{"formula": "(2×1)-reconstructed Si0.5Ge0.5(100) surface with each dimer atom terminated by one hydrogen atom", "case": "etch step (*GeH)(*Si)2SiH + H2O(g) → (*GeH)(*Si)SiH(OH) + *SiH (H2O breaking the Si-Si back bond), Si site, nearest neighbors before the step: H 1.49 Å, Si 2.35 Å, Si 2.36 Å, Ge 2.46 Å, bond broken: 2.36 Å, cell area: 1.22 nm²", "xc": "r²SCAN+rVV10", "remark": "one random arrangement of the alloy", "length of the new Si-O bond in the product [Å]": 1.66, "length of the new Si-H bond in the product [Å]": 1.49}
{"formula": "amorphous SiO2 surface bearing 4.1 OH per square nanometer", "case": "etch step (*O)2Si(OH)2 + H2O(g) → (*O)Si(OH)3 + *OH (H2O breaking the Si-O back bond, with a neighbouring group of the surface as the proton's relay; once the site has reacted with 1 H2O), scission of the 1.63 Å bond at the Si with starting Si-O bonds of 1.61, 1.63, 1.63 and 1.63 Å, in-plane cell area 1.45 nm²", "xc": "r²SCAN+rVV10", "remark": "one patch of a glass that a learned potential made; one site of one small amorphous model; the surface is metastable, as it has a lower form", "length of the new Si-O bond in the product [Å]": 1.63, "length of the new O-H bond in the product (shorter of two) [Å]": 0.97, "length of the new O-H bond in the product (longer of two) [Å]": 0.98}
{"formula": "hydroxylated α-Al2O3(1-102), with 4.1 terminal OH and 4.1 bridging OH per nm²", "case": "reaction O-H* + SiMe3(NMe2) → O-SiMe3* + HNMe2 (first ligand exchange), 1.22 nm² surface cell", "xc": "r²SCAN+rVV10", "remark": "other bonds change too", "length of the new Si-O bond in the product [Å]": 1.63}
{"formula": "(2×1)-reconstructed Si(100) carrying one H on every dimer atom", "case": "etch step (*Si)2(*SiH)Si(OH) + OH(g) → Si-O-Si, with the radical bridging the two atoms whose bond has parted (OH• breaking the Si-Si dimer bond), 1.18 nm² surface cell", "xc": "r²SCAN+rVV10", "remark": "its electronic state is in doubt", "length of the new Si-O bond in the product [Å]": 1.83}